Within r²SCAN, a (10-14)-oriented hexagonal ScReC2 surface [P63/mmc] is found to have a surface formation energy of 2.65 J m-2.
Within r²SCAN, a (230)-oriented monoclinic MgBeSi2N4 surface [Pc] (remark: may be polar) is found to have a surface formation energy of 2.41 J m-2.
a (211)-oriented cubic Y4Rh3 surface [I-43d] was studied in r²SCAN, where its surface formation energy equals 1.20 J m-2.
Within r²SCAN+rVV10, a (101)-oriented tetragonal TlAgZnGeS4 surface [I-4] is found to have a surface formation energy of 0.35 J m-2.